[DFT (r2SCAN)] AgBiCdSe₃ [P3m1]: formation energy per atom = -0.42 eV/atom
[hybrid DFT (HSE06)] KMgSb [P4/nmm]: formation energy per atom = -0.69 eV/atom
[DFT (r2SCAN)] RbSbBrF₃ [P-1]: formation energy per atom = -2.37 eV/atom
[DFT (r2SCAN)] Mg₃Hg₂In [Pmma]: formation energy per atom = -0.19 eV/atom
[r2SCAN+rVV10] CsSiPTe [C2/m]: formation energy per atom = -0.54 eV/atom
[DFT (r2SCAN)] SrGaSi [P-6m2]: formation energy per atom = -0.55 eV/atom
[rev-vdW-DF2] Li₂B₃N₃I₂ [P321]: formation energy per atom = -1.28 eV/atom
[rev-vdW-DF2] LiTlO [Pmmn]: formation energy per atom = -1.30 eV/atom